| Crystal | Space group | System | Theory | Remark | Result |
|---|---|---|---|---|---|
| LaAuS2 | Pmma | (001) face, 11.5-Å-thick slab | GGA-PBEsol | - | surface energy per unit area 0.3 J/m2 |
| KB2SbO6 | R-3 | neutral Cu interstitial, 40 atoms per supercell | GGA-PBEsol | doubtful: the moment doesn't fit the electron count, so bands are partly filled on this k-mesh | total spin moment ms of the cell 0.532 μB; maximum spin magnetic moment on a single atom 0.044 μB |
| ZnGa2S2TeSe | P1 | - | PET-OMat-S (machine-learned potential) | - | bulk modulus B 38 GPa |
| ordered In0.5Al0.5P | I-42d | (110) face, 8.0-Å-thick slab | r²SCAN | - | ionization potential (IP) 5.8 eV |
| V4Rh | C2/m | (010) face, 6.2-Å-thick slab | GGA-PBEsol | - | theoretical bandgap 0.0 eV |
| CaHgAs | C2/m | - | GGA-PBEsol | - | a-axis length 10.23 Å; b lattice parameter 4.320 Å; lattice constant c 6.877 Å; volumetric mass density 7.019 g/cm³; mean NN distance 2.784 Å; mean separation ⟨d⟩ between calcium and its 9 closest neighbors 3.170 Å |
| SrNb2O6 | Pbam | - | SevenNet-0 (machine-learned potential) | - | bulk modulus B 96 GPa |
| Hg4Sr3ZnO8 | R-3m | - | MACE-MPA-0+D3(BJ) (machine-learned potential) | - | energy of mixing ΔE_mix (reference states: HgZnO2 and HgSrO2, both in space group R-3m) 63.45 meV atom⁻¹ |
| InGa4P2Sb3 | R3m | - | GGA-PBEsol | - | formation energy per atom -0.2 eV/atom |
| TiV5Pt2 | P-4m2 | - | HSE | - | polycrystalline longitudinal elastic wave velocity vl 6.219 km/s; transverse wave speed cT in a polycrystalline solid 3.465 km/s; elastic-constant Debye temperature TD 478.4 K |
| D0c Pt3Al | - | Ta substituting for Pt (site 1 of 2), 1/24 substitution | rev-vdW-DF2 | - | D(E) averaged from about 0.4 eV below to about 0.4 eV above EF 0.458 states/eV per atom |
| BeAg2SnTe4 | I-42m | Pb substituting for Ag, 1/8 substitution | HSE | doubtful: it includes the strain energy of another functional's geometry | energy of substitution 0.8 eV |
| TaSn3S4Se4 | Pm | As substituting for Se (site 1 of 3), 1/8 substitution | r²SCAN+D3(BJ)+SOC | doubtful: it includes the strain energy of another functional's geometry | energy of substitution 1.1 eV |
| Cu2CdSnS3Se | Cm | neutral Cu vacancy defect, 32 atoms per supercell | AM05 | - | theoretical max. energy gap near EF 0.222 eV; theoretical energy gap between occupied and unoccupied states 0.000 eV |
| Pt4Cu2Al9 | P-1 | Ag substituting for Cu, 1 in 4 | r²SCAN | - | energy of substitution 0.7 eV |
| Hf6In2N | P-3m1 | - | PET-OMAD-S (machine-learned potential) | - | bulk modulus B 117 GPa |